Calculated properties

NaBaP [P63/mmc]
functional: HSEsol
calculated direct band gap: 1.42 eV
calculated band-gap energy (incl. SOC): 1.19 eV
density: 3.84 g/cm^3
energy above the lowest-energy combination of other phases: 60 meV atom⁻¹

RuWO4 [P-421m]
functional: r²SCAN+U
calculated direct band gap: 0.42 eV